First-principles data

Within PBEsol, Zr₄Al₂CN in P3̄m1 is found to have a ρ(300 K) of 34.7 μΩ·cm.
Measurements on unstrained Cd (P63/mmc) find a resistivity of 6.83 μΩ cm (273 K). hcp Cd in P6₃/mmc (+1.6% uniaxial strain along [0001]) was studied in r²SCAN, where its ρ(300 K) equals 18.7 μΩ·cm.
As measured, Pd (Fm-3m) at ambient pressure has a resistivity of 11 μΩ cm (bulk). Within r²SCAN, face-centered cubic Pd (at 6 GPa) is found to have a ρ(300 K) of 8.5 μΩ·cm.
Within PBEsol, L12 ScGa3 in Pm-3m is found to have a ρ(300 K) of 12.3 μΩ·cm.
In the lab, TaC (Fm-3m) shows a resistivity of 30 μΩ cm (NaCl type). Within r²SCAN, rock-salt TaC in Fm3̄m is found to have a ρ(300 K) of 19.8 μΩ·cm.
NbAgCuAl in P4mm was studied in PBEsol, where its ρ(300 K) equals 10.4 μΩ·cm.
NbMo in Pm3̄m (1 + 1 superlattice) was studied in PBEsol (remark: doubtful), where its ρ(300 K) equals 4.1 μΩ·cm.
W₂IrPt in Pmm2 was studied in PBEsol, where its ρ(300 K) equals 12.1 μΩ·cm.